DFT results

Task: estimate the PBE result for the CdSb$_{4}$(010) surface in No. 14 (12.1 Å film).
Answer: surface energy σ 0.31 J/m^2

Q: What does LDA give for a two-dimensional (2D) nanosheet of gamma-GaSe in No. 160 (3 layers)?
A: The ionization energy is 5.53 eV.
In experiments on GaSe (phase not stated), the ionisation energy is 5.4 eV.